Simulation summary

orthorhombic Sb₂Se₃, Mg dopant on a Sb site (Mg_Sb), site 4c at 0.03 0.25 0.17, in the growth that favours it most / r²SCAN+rVV10 with HSE06 band edges / formation energy with Fermi level at valence band top (charge +1) 0.55 eV / formation energy with Fermi level at valence band top (charge -1) 1.12 eV